DFT-r2SCAN predicts that a Zn atom (bonded to 5 O; 3.82 Å from the defect) at an O vacancy (charge +2; the missing O was bonded to 2 In, 1 Ga and 1 Zn; nearest metals In at 2.4 Å, In at 2.5 Å, Zn at 2.5 Å, Ga at 2.9 Å and Ga at 3.4 Å) in amorphous InGaZnO4 (cooled at 3 K/ps) (remark: not checked against measurements; a learned potential made the glass; without the cell's charged background, about 0.2 eV higher per unit of positive charge; with the core hole its sign may differ) has a ΔE_B(Zn 1s, initial state) with respect to the pristine-film Zn average of -0.26 eV and an initial-state Zn 1s core-level binding energy shift relative to the same atom in the defect-free structure of -0.19 eV.